Computed values

## hydroxylated monoclinic HfO2(001) with 7.6×10¹⁴ cm⁻² bridging OH groups, reaction O-H* + O-MoO2Cl* → (O)2MoO2* + HCl (later ligand exchange; following O-H* + MoO2Cl2 → O-MoO2Cl* + HCl; the grafted Mo is bonded to two O and one OH of the surface), surface cell area 1.06 nm²
rev-vdW-DF2//r2SCAN+rVV10 results
remark: not checked against measurements
reaction energy with products at infinite separation: 1.57 eV
reaction energy to the separated products at the best site found: 1.19 eV

## Hf(OMe)4 adsorbed on Co(0001), with a full layer of H in fcc hollows, molecularly adsorbed at 1.19 per nm²
vdW-DF2 results
remark: not checked against measurements; counts from the monomer, though the vapour can be largely dimers
E_slab+ads − E_slab − E_ads,free: -0.64 eV

## the gas-phase reaction Al(CH3)3 + SiCl(OSiH3)3 → Al(CH3)2Cl + Si(CH3)(OSiH3)3, second reactant: a molecular model of a chloride; surface modeled: silica
ωB97M-V//ωB97X-D3(BJ) results
remark: not checked against measurements
heat of reaction ΔH at 298 K: -82.6 kJ mol⁻¹
Gibbs free energy of the products relative to the reactants at 100 °C and 1 bar: -75.1 kJ mol⁻¹
Gibbs free energy of the products relative to the reactants at 200 °C and 1 bar: -74.1 kJ mol⁻¹
Gibbs free energy of the products relative to the reactants at 300 °C and 1 bar: -73.3 kJ mol⁻¹
Gibbs free energy of the products relative to the reactants at 400 °C and 1 bar: -72.7 kJ mol⁻¹

## bare TiN(100) vs. amorphous SiO2 (4.1 OH nm⁻²), initial uptake of HfCl4 after the inhibitor butanal (100 Pa; a layer with a one-molecule gap in each cell wherever it stays), gas-phase precursor at a pressure of 10 Pa
transition-state theory on rev-vdW-DF2//r2SCAN+rVV10 (no better than guessing on published processes) results
remark: this method missed its lab check on sticking probabilities; first steps on ideal surfaces, not a film's selectivity; one patch of a glass that a learned potential made; the limits are for a further step that takes 1 s or no time; the slab has a lower form; this approach missed its lab check on selectivity; uptake on TiN(100) is rough
lower end of the estimated range of log10 of the TiN(100) versus SiO2 uptake-rate ratio at 350 °C: -4.3
upper estimate of the log10 relative uptake rate, TiN (100) versus SiO2, at 350 °C: -3.3

## the gas-phase reaction HfF4(NH3) → HfF4 + NH3
PBE0-D3(BJ) results
r(Hf-N), leaving ligand, reactant geometry: 2.424 angstrom
cumulative Wiberg-Mayer bond order of the leaving ligand to the remaining fragment: 0.32
compliance-based force constant of the bond that breaks: 86 N/m
net Bader charge on the leaving group in the reactant: 0.09 e
electronic bond dissociation energy without fragment relaxation: 127 kJ mol⁻¹

## hydroxylated α-Al2O3(0001), with 15.3 bridging OH per nm², band of the antisymmetric Mo-F stretch of F bonded to Mo (mixed with the bend of OH bonded to two Al; the higher in wavenumber of 2 such; one mode per cell) at the reacting site after the step O-H* + MoF6 → O-MoF5* + HF, 1.4 nm² cell
PBEsol results
remark: such values missed their lab check in r2SCAN+rVV10; the product may have lower forms; less sure, as it couples to atoms that were held
ν̃_harm: 607 cm⁻¹

## Sn_Ga defect near the interface between amorphous Al2O3 and the amorphous InGaZnO4 beneath it, at a depth of 2.5 Å in amorphous InGaZnO4 from interface 1
r2SCAN results
remark: one site in one model; shallow levels aren't counted
charge state stable throughout the band gap of amorphous InGaZnO4: 1 e

## 4H-carborundum, B–B defect pair (B_{C}–B_{C}), 4H polytype, charge +1, spin 1/2, on the quasi-cubic site of C and the quasi-cubic site of C, about C1 symmetry, nucleus: B with 4 Si at 1.94 to 2.12 Å, part of the defect and with the most spin
HSE06 results
remark: probably depends on the cell's size; in a test radical the isotropic part was over 25% off the all-electron value
a_iso(¹¹B): 7.43 MHz
axial part b of the boron-11 hyperfine tensor (where A∥ = a + 2b): 11.1 MHz